Compound & Space group & Method & ΔE to next VB (same spin) [eV] & Magnitude of the VBM offset between spin channels [eV] \\
\hline
Rb3La2CeS6 & C2/m & r2SCAN+rVV10 & 2.04 & 2.02 \\